First-principles data

[PBE] CdAgPO4 (Cmcm, #63), -1.5% biaxial strain in the (001) plane, other dimensions held (remark: doubtful): hole mass (harmonic mean over directions) = 1.536 m_e
[PBE] LaLuO3 (R-3c): volume = 14.8 Å³/atom